{"formula": "hexagonal Rh3 Y1", "sg": "P6_3/mmc, hexagonal", "xc": "r2SCAN", "volume per atom [Å³/atom]": 17.1}
{"formula": "orthorhombic In1 Rh2 Y2", "sg": "Cmmm, orthorhombic", "xc": "a learned potential, on a structure that the potential relaxed and DFT didn't", "mean atomic volume of the structure optimised with a machine-learned potential and not with DFT [Å³/atom]": 21.62, "MLIP formation energy (MLIP-relaxed structure, no DFT relaxation) [eV per atom]": -0.762, "MLP-predicted formation energy with respect to competing phases for a structure relaxed by the MLP only, without DFT [meV per atom]": 88}
{"formula": "α-iron", "case": "double counting: fixed, kelvin: 600", "xc": "r²SCAN+DMFT at 600 K with a fixed double counting", "spectral weight on magnetic ions normalised to the total at the poorer edge of the DMFT energy gap, assigned 0 if there is no gap or a broad band sets it [%]": 0.00}
{"formula": "monoclinic Mo3 Ni1 Pt2(001) slab", "sg": "P2_1/m, monoclinic", "case": "NM calculation", "xc": "r2SCAN", "surface energy per unit area [J m⁻²]": 2.40}
{"formula": "YVRu2", "sg": "P4/mmm", "xc": "r2SCAN", "volume per atom [Å³/atom]": 16.4}
{"formula": "NiC4N6", "sg": "P42/mnm", "xc": "r2SCAN", "mass density [g cm⁻³]": 1.96, "formation energy with respect to competing phases [meV per atom]": 323, "E_coh per atom [eV per atom]": 5.49}
{"formula": "Li4Ba6Mg2NF17", "sg": "Cmmm", "xc": "r2SCAN", "net magnetization [Bohr magnetons per atom]": 0.00}
{"formula": "triclinic Sn(AsO4)(OH)·H2O", "sg": "P-1, triclinic", "xc": "r2SCAN", "mass density [g cm⁻³]": 3.81, "formation energy with respect to competing phases [meV per atom]": 19, "E_coh per atom [eV per atom]": 4.08}